DFT results

MgPd7As2 (space group I4/mmm) by r2SCAN meta-GGA -> mean imaginary part of the interband dielectric function from 800 to 2500 nm 37